First-principles data

Ca2 In1 K1 [#225] / DFT (r2SCAN) / calculated density: 2.90 g/cm³ / formation energy with respect to competing phases: 130 meV/atom / crystal binding energy relative to isolated atoms: 2.07 eV atom⁻¹
Cs2 O3 Sn2 [#166] / r²SCAN+rVV10 / calculated density: 5.16 g/cm³ / formation energy with respect to competing phases: 16 meV/atom / crystal binding energy relative to isolated atoms: 4.05 eV atom⁻¹ [experiment: Cs2 O3 Sn2 (orthorhombic, Pnma): density 4.84 g/cm³]
Cr1 La1 O12 Sr3 Tc3 [#1] / DFT (r2SCAN) / calculated density: 6.38 g/cm³ / formation energy with respect to competing phases: 9 meV/atom / crystal binding energy relative to isolated atoms: 5.89 eV atom⁻¹
Ge1 Sc1 [#63] / DFT-PBE / calculated density: 5.06 g/cm³ / formation energy with respect to competing phases: -37 meV/atom / crystal binding energy relative to isolated atoms: 4.76 eV atom⁻¹ / DOS at the Fermi level: 0.52 per eV per atom
GaZrS2 [P63/mmc] / DFT (r2SCAN) / calculated density: 4.57 g/cm³ / formation energy with respect to competing phases: 218 meV/atom / crystal binding energy relative to isolated atoms: 4.75 eV atom⁻¹ / DOS at the Fermi level: 0.40 per eV per atom
Fe3ZnC [R-3m] / DFT (r2SCAN) / calculated density: 7.18 g/cm³ / crystal binding energy relative to isolated atoms: 4.53 eV atom⁻¹ / DOS at the Fermi level: 0.336 per eV per atom
F6 Pb1 Tl2 [#164] / r²SCAN+rVV10 / calculated density: 8.05 g/cm³ / crystal binding energy relative to isolated atoms: 3.59 eV atom⁻¹
Al1 F6 In2 Li1 [#225] / DFT (r2SCAN) / calculated density: 4.69 g/cm³ / formation energy with respect to competing phases: 90 meV/atom / crystal binding energy relative to isolated atoms: 4.38 eV atom⁻¹
O5 S2 Sm2 Ti2 [#139] / DFT (r2SCAN) / calculated density: 5.32 g/cm³ / formation energy with respect to competing phases: -41 meV/atom
Rh3B [Cmcm] / DFT (r2SCAN) / calculated density: 11.07 g/cm³ / crystal binding energy relative to isolated atoms: 5.84 eV atom⁻¹ / DOS at the Fermi level: 0.96 per eV per atom
Li4 S4 Ti1 [#5] / r²SCAN+rVV10 / calculated density: 1.96 g/cm³ / formation energy with respect to competing phases: 81 meV/atom / crystal binding energy relative to isolated atoms: 4.10 eV atom⁻¹
Li3FeO4 [C2/m] / r²SCAN+U / calculated density: 3.59 g/cm³ / formation energy with respect to competing phases: 55 meV/atom
Ca1 Cl6 Hf1 [#149] / r²SCAN+rVV10 / calculated density: 3.15 g/cm³ / formation energy with respect to competing phases: -4 meV/atom / crystal binding energy relative to isolated atoms: 4.51 eV atom⁻¹
CsCu3O2 [P-3m1] / DFT-PBE / calculated density: 4.38 g/cm³ / formation energy with respect to competing phases: -36 meV/atom / crystal binding energy relative to isolated atoms: 3.66 eV atom⁻¹
Ni3GaSb [P-6m2] / DFT (r2SCAN) / calculated density: 8.81 g/cm³ / formation energy with respect to competing phases: -11 meV/atom / crystal binding energy relative to isolated atoms: 4.18 eV atom⁻¹ / DOS at the Fermi level: 0.46 per eV per atom [experiment: Ni3GaSb (ε, hexagonal, P63/mmc): density 8.56 g/cm³ (calculated from lattice parameters, X-ray density)]
CsTlBaCl4 [I4/mmm] / DFT (r2SCAN) / calculated density: 4.52 g/cm³ / formation energy with respect to competing phases: 69 meV/atom / crystal binding energy relative to isolated atoms: 3.60 eV atom⁻¹